Computed values

Calculations on a (5 9 7) slab of nickel silicide (NiSi$_2$) (CaF2 type, unreconstructed, vicinal of (111), intact Si-Ni-Si terrace layer, 3rd lowest-energy edge (PBEsol, midpoint μ), min. CN = 4 at Ni, ΔN_Si = −1 per period vs. bulk + terraces) with r2SCAN+rVV10 on rescaled PBEsol geometries (remark: not checked against measurements) yield a specific surface energy (chemical potentials midway between the pure elements' limits) of 1.56 J/m^2.
With HSE06 on r2SCAN+rVV10 geometries, we obtain for an unsupported 6-cation-layer (100) slab cleaved from ferroelectric o-Hf$_{0.5}$Zr$_{0.5}$O$_2$ (Pca21) (P ∥ c, alternating Hf/Zr planes, unpassivated) (remark: not checked against measurements; it may have no barrier to the lower form; only metastable) a specific surface energy (mean of both faces) of 1.45 J/m^2, a relative energy ΔE referenced to monoclinic P21/c bulk of 450.8 meV per cation and a ΔE$_{vac}$ (P+ surface minus P− surface) of -0.20 eV.
Calculations on a slab model of the antipolar orthorhombic Pbca ZrO$_2$ (210) surface (free-standing, 12 cation layers) (10.1 x 5.3 x 5.1 Å reference cell for hkl, uncovered surfaces) with r2SCAN+rVV10 (remark: not checked against measurements) yield a specific surface energy (mean of both faces) of 1.87 J/m^2, a relative energy ΔE referenced to monoclinic P21/c bulk of 382.0 meV per cation, a parent-crystal ΔE vs. bulk monoclinic (P21/c) of 21.0 meV per cation and an absolute difference in E$_{vac}$ between the top and bottom surfaces of 0.00 eV.
Calculations on a free-standing (110) film of 10 cation layers cut from zinc blende (F-43m) GaN (indexed on a 4.5 × 4.5 × 4.5 Å cell, 2×2 cell, with 3 H2O taken up on each face per 57 Å² cell) with PBEsol on r2SCAN+rVV10 geometries (remark: the same calculation in r2SCAN+rVV10 missed its lab check) yield a specific surface energy (mean of both faces, relative to the crystal and free H2O at 0 K) of 0.00 J/m^2 and an adsorption energy per H$_2$O relative to the bare film (negative if favorable) of -2.309 eV.
With r2SCAN+rVV10 on rescaled PBEsol geometries, we obtain for the (30-32) surface of Co [P63/mmc] (unreconstructed, terrace ending in a close pair of planes, vicinal to (10-11), lowest-energy edge termination in PBEsol, whose least coordinated atom is Co with 8 neighbours) (remark: not checked against measurements; a single point with large forces left, so relaxing it would change the energy) a specific surface energy of 2.86 J/m^2. Measurements on Co (phase not stated) find a mean surface energy of 2.282 J/m² (high temperature, printed temperature unit doubtful).
With r2SCAN+rVV10, we obtain for an isolated (01$\bar{1}$1)-oriented La$_2$O$_3$ film with 6 cation layers, taken from the hexagonal P-3m1 structure (2×1, each face 3 × (O → 2 F) per 55 Å² cell, cell for indices 3.9 × 3.9 × 6.1 Å) (remark: not checked against measurements) a specific surface energy (mean of both faces, relative to the crystal and free HF and H2O at 0 K) of -1.61 J/m^2, an energy relative to the bulk hexagonal (P-3m1) phase and free HF and H2O at 0 K of -459.6 meV per cation, a ΔE$_{rxn}$ per O exchanged for 2 F (clean-slab reference, HF consumed, H$_2$O formed, negative if favored) of -2.900 eV, an absolute difference in E$_{vac}$ between the top and bottom surfaces of 0.00 eV and an ionization potential change ΔI compared with the bare slab (bulk valence band top to vacuum level, both faces averaged) of 1.28 eV.
Calculations on an unsupported 6-cation-layer (001) slab cleaved from ferroelectric o-HfO$_2$ (Pca21) (1 O²⁻ relocated to the positive face from the negative face for every 52 Å², 1 by 2 surface cell, polar direction parallel to c) with PBEsol on r2SCAN+rVV10 geometries (remark: not checked against measurements; it may have no barrier to the lower form; only metastable) yield a specific surface energy (mean of both faces) of 1.93 J/m^2, a relative energy ΔE referenced to monoclinic P21/c bulk of 585.7 meV per cation and a ΔE$_{vac}$ (P+ surface minus P− surface) of -0.48 eV.
With DFT-PBEsol, we obtain for the (7 11 9) surface plane of titanium nitride (TiN) [Fm$\bar{3}$m, #225] (unreconstructed, vicinal to Ti-terminated (111), lowest-energy step-edge termination (PBEsol, midway chemical potentials), least-coordinated atom Ti with 3 neighbours, 1 excess N atom per period relative to bulk and terraces) (remark: not checked against measurements) a specific surface energy (chemical potentials midway between the pure elements' limits) of 3.60 J/m^2.
Calculations on a free-standing (100) film of 6 cation layers cut from body-centred tetragonal (P42/mnm) AlN (indexed on a 5.3 × 5.3 × 3.1 Å cell, 2×1 cell, with 2 HF taken up on each face per 33 Å² cell) with r2SCAN+rVV10 (remark: not checked against measurements) yield a specific surface energy (mean of both faces, relative to the crystal and free HF at 0 K) of -1.11 J/m^2, a total energy minus the energies of bulk wurtzite (B4, P63mc) and isolated HF at 0 K of -116.9 meV per cation, an energy of the bulk phase the film was cut from, relative to bulk wurtzite (P63mc) of 71.5 meV per cation and an adsorption energy per HF relative to the bare film (negative if favorable) of -3.105 eV.
Calculations on a freestanding rutile-type GeO$_2$ (P42/mnm) nanosheet with (100) faces and a thickness of 6 cation layers (2×2 supercell, 3 H$_2$O adsorbed on each surface per 51 Å² cell) with PBEsol on r2SCAN+rVV10 geometries (remark: the same calculation in r2SCAN+rVV10 missed its lab check) yield a specific surface energy (mean of both faces, relative to the crystal and free H2O at 0 K) of -0.06 J/m^2 and an adsorption energy per H$_2$O relative to the bare film (negative if favorable) of -1.152 eV.
Calculations on a free-standing fluorite (Fm-3m) CeO$_2$(111) slab with 5 cation layers (adsorbate density 5 HF/51 Å² on each face) with r2SCAN on r2SCAN+rVV10 geometries (remark: not checked against measurements) yield a specific surface energy (mean of both faces, relative to the crystal and free HF at 0 K) of -1.04 J/m^2, an energy relative to bulk cubic fluorite (Fm-3m) and free HF at 0 K of -330.8 meV per cation and an adsorption energy per HF relative to the bare film (negative if favorable) of -1.198 eV.
Calculations on a free-standing (100) film of 6 cation layers cut from body-centred tetragonal (P42/mnm) ZnO (indexed on a 5.5 × 5.5 × 3.3 Å cell, 2×1 cell, with 2 HF taken up on each face per 36 Å² cell) with r2SCAN+rVV10 (remark: not checked against measurements) yield a specific surface energy (mean of both faces, relative to the crystal and free HF at 0 K) of -0.22 J/m^2, a total energy minus the energies of bulk wurtzite (B4, P63mc) and isolated HF at 0 K of 36.3 meV per cation, an energy of the bulk phase the film was cut from, relative to bulk wurtzite (P63mc) of 76.7 meV per cation and an adsorption energy per HF relative to the bare film (negative if favorable) of -1.271 eV.
Calculations on an isolated MgO(100) slab of 8 cation planes built from the B1 (Fm-3m) phase (2×2 supercell, 4 HF adsorbed on each surface per 35 Å² cell) with r2SCAN+rVV10 (remark: not checked against measurements) yield a specific surface energy (mean of both faces, relative to the crystal and free HF at 0 K) of -1.90 J/m^2, an energy with respect to bulk rocksalt-structured (Fm-3m) crystal and isolated gas-phase HF at 0 K of -260.4 meV per cation and an adsorption energy per HF relative to the bare film (negative if favorable) of -1.744 eV.
Calculations on the (2 4 3) Ni surface [Fm$\bar{3}$m, #225] (stepped surface with (111) terraces, unreconstructed) with LDA on rescaled PBEsol geometries (remark: not checked against measurements) yield a specific surface energy of 2.87 J/m^2. Experimentally, Ni (Fm-3m) has a mean surface energy of 2.28 J/m² (solid-vapor surface).